First-principles data

We ran DFT-PBEsol on KTlPb2I6 in Amm2 (superlattice, 1/1 stacking) and found that its calculated energy band gap is 2.12 eV. When a sheet of BiSbSe2Te (two layers, turned 180°, Se over Se) is calculated with DFT-HSE06, the calculated smallest valence-to-conduction band gap at the same k-point is 1.382 eV. We ran PBE+D3(BJ) on a sheet of ZrS2 (two layers, turned 180°, S over a deeper S) and found that its electron affinity χ is 5.33 eV. When a nanosheet of InGaTe2 (bilayer, 0° twist, Te at the hollow site) is calculated with r2SCAN+D3(BJ), the lattice parameter a is 4.184 Å, the nearest-neighbor distance averaged over all atoms is 2.684 Å, the z_max − z_min of the atomic positions is 14.01 Å and the vertical separation of the two layer centers is 8.741 Å. When a sheet of SnS2 (two layers, parallel, S over S) is calculated with DFT-HSE06, the ionisation energy is 7.34 eV. When a sheet of SnZnTe2 is calculated with PBEsol+D3(BJ) (remark: doubtful), the ionisation energy is 5.67 eV. We ran DFT (LDA) on Hf2SeTe3 in P3m1 and found that its mean density of states in a window of roughly ±0.4 eV centred on EF is 0.267 states/eV per atom. When half-Heusler LaPtBi is calculated with HSEsol, the calculated energy band gap is 0.00 eV. We ran r2SCAN+rVV10 on a sheet of NbS2 (two layers, parallel, S over Nb) and found that its mean density of states in a window of roughly ±0.2 eV centred on EF is 0.872 states/eV per atom and its adhesion energy between the two layers is 0.345 J/m^2. We ran vdW-DF-cx on HfSnS3Se in P3m1 and found that its calculated energy band gap is 0.50 eV. When Ge4S2TeSe in Pm (superlattice, 3/3 stacking) is calculated with DFT-PBEsol (remark: doubtful: the gap is so narrow that the bands may be inverted), the electron effective mass is 0.16 m_e. When MnFeCo6 in Pmm2 (superlattice, 1/1 stacking) is calculated with DFT-PBE (remark: doubtful), the formation energy per atom is 0.05 eV per atom. When CdZnS2 in P3m1 is calculated with DFT-PBEsol, the formation energy per atom is -0.70 eV per atom. When CoNiAsP in P-3m1 (superlattice, 2/2 stacking) is calculated with DFT-PBEsol, the mean density of states in a window of roughly ±0.4 eV centred on EF is 0.604 states/eV per atom. When SiGe in P-6m2 is calculated with SCAN, the calculated energy band gap is 0.56 eV. Experiment gives Si0.5Ge0.5 (alloy, amorphous) an optical gap of 1.45 eV (film, hydrogenated a-Si,Ge:H, about 50 at.% Ge, glow discharge, Tauc plot). When a nanosheet of MoTe2 is calculated with DFT (LDA), the ionisation energy is 5.15 eV. When GeSi2 in I41/amd is calculated with rSCAN, the modulus of rigidity (Hill average) is 65.69 GPa, the VRH Young's modulus is 158.3 GPa, the c11 is 186.0 GPa, the c12 is 26.81 GPa, the c13 is 56.06 GPa and the c33 is 154.8 GPa. When Ni2MnFe in P-6m2 (4 + 4 superlattice) is calculated with SevenNet-l3i5 (machine-learned potential), the formation energy per atom is 0.01 eV per atom. We ran PET-OMat-S (machine-learned potential) on NiCuAl2 in P4/mmm and found that its formation energy per atom is -0.44 eV per atom. When a sheet of Ga2SeS is calculated with PBEsol+D3, the formation energy per atom is -0.60 eV per atom. We ran DFT-r2SCAN on wolframite-type ScTaO4 in P2/c and found that its calculated energy band gap is 4.50 eV. When a nanosheet of WSSe (bilayer, 180° twist, Se on top of S) is calculated with PBE+D3(BJ) (remark: doubtful), the electron affinity χ is 4.68 eV. When Hg2MgZnSe2Te2 in Pmm2 (superlattice, 2/2 stacking) is calculated with DFT-PBE, the cell volume per atom is 31.0 A^3/atom. When CoNiSi4 in R-3m is calculated with DFT-PBEsol, the lattice parameter a is 3.769 Å, the cell parameter along the c axis is 18.50 Å, the ρ is 5.034 g/cm3, the nearest-neighbor distance averaged over all atoms is 2.290 Å and the average distance from Si to its 4 nearest neighbors is 2.310 Å. When a nanosheet of InBiPBr (bilayer, parallel stacking, Bi over Br) is calculated with DFT (LDA) (remark: doubtful), the vacuum work function is 5.37 eV. When half-Heusler TiPtGe in F-43m is calculated with DFT (LDA), the directionally averaged hole effective mass (harmonic mean) is 0.633 m_e. We ran DFT-PBEsol on BaSrO4 in Amm2 (1 + 1 superlattice) and found that its cell volume per atom is 19.1 A^3/atom. When a nanosheet of Bi2Se2Te is calculated with LAK, the ionisation energy is 6.18 eV. We ran r2SCAN+rVV10 on a sheet of WS2 and found that its electron affinity χ is 3.83 eV. We ran SevenNet-0 (machine-learned potential) on MgZnCd2O4 in P4/mmm (superlattice, 1/1 stacking) and found that its formation energy per atom is -1.43 eV per atom. When SnMoNi6 in P21/m (superlattice, 2/2 stacking) is calculated with PET-OMat-S (machine-learned potential), the compression modulus is 190 GPa. We ran HSE06@PBE on a nanosheet of Bi2S3 (bilayer, 180° twist, S on top of Bi) and found that its electron affinity χ is 5.09 eV.